1. VO3 (No. 12): HSE06+D3(BJ) (remark: doubtful) theoretical largest gap near EF 1.968 eV
2. 15R-silicon carbide (No. 160), Mo_Si (site 5 of 5), 2.86% Mo-doped: r2SCANh theoretical largest gap near EF 1.784 eV, theoretical gap between the highest occupied and lowest unoccupied levels 1.784 eV, total spin magnetic moment of the cell 2 Bohr magnetons, largest local spin magnetic moment μ_spin 1.147 Bohr magnetons; vs lab value: undoped SiC (15R, R3m): band gap = 2.9 eV (indirect)